Formula & Case & Theory & Remark & Result \\
\hline
Zr on W's site beside an adatom of H in free-standing monolayer 2H-WS2 & - & r²SCAN+rVV10 & the same atoms are lower as another defect; a lower bound, as the guest's own compounds aren't counted; not checked against measurements & neutral defect formation energy under W-rich conditions, with Zr referenced to hcp Zr and H to H2 gas -0.34 eV; neutral defect formation energy under S-rich conditions, with Zr referenced to hcp Zr and H to H2 gas -2.89 eV \\
amorphous Si3N4 with 4.3 NH2 and 4.3 NH per nm² & reaction [CH3O3S]* + Ru(EtCp)2 → EtCp* + [CH3O3S]Ru(EtCp) (Ru(EtCp)2 = bis(ethylcyclopentadienyl)ruthenium) at a full inhibitor layer of methanesulfonic acid (bound by MeSO3H + NH2* → CH3SO3* + NH3; 3.4 per nm²), 1.16 nm² cell & ωB97M-V//r²SCAN+rVV10 & not checked against measurements; from a constrained structure, not a true saddle; its edge-sharing tetrahedra may be unusually reactive; one patch of a glass that a learned potential made; the slab has a lower form & apparent barrier (transition state vs. separated reactants) 5.06 eV; energy barrier with respect to the adsorbed state 5.95 eV \\